DFT results

Within DFT (LDA), a bilayer of GaSe-type Ga2SSe (Se-Ga-Ga-S from the bottom) on GaSe-type Ga2SSe (S-Ga-Ga-Se from the bottom) sliding from AbbA BccB to AbbA CaaC stacking (sites lettered from the bottom, anions in capitals) (remark: not checked against measurements) is found to have an energy per unit length of a shear soliton (FK model) of 0.676 eV/nm, a tensile domain-wall energy per unit length in the FK model of 1.095 eV/nm and a tensile domain wall width (Frenkel-Kontorova model) of 7.28 nm. a bilayer of GaSe-type GaInTe2 (Te-In-Ga-Te from the bottom) on GaSe-type GaInTe2 (Te-Ga-In-Te from the bottom) sliding from AbbA BccB to AbbA CaaC stacking (stacking listed bottom to top, anions in uppercase) was studied in r²SCAN+rVV10 (remark: not checked against measurements), where its energy per unit length of a shear soliton (FK model) equals 0.647 eV/nm, its tensile domain-wall energy per unit length in the FK model equals 1.062 eV/nm and its tensile domain wall width (Frenkel-Kontorova model) equals 6.48 nm. a bilayer of GaSe-type GaInS2 (S-Ga-In-S from the bottom) on GaSe-type GaInS2 (S-In-Ga-S from the bottom) sliding from AbbA BccB to AbbA CaaC stacking (stacking listed bottom to top, anions in uppercase) was studied in DFT (LDA) (remark: not checked against measurements), where its energy per unit length of a shear soliton (FK model) equals 0.742 eV/nm, its tensile domain-wall energy per unit length in the FK model equals 1.230 eV/nm and its tensile domain wall width (Frenkel-Kontorova model) equals 5.84 nm.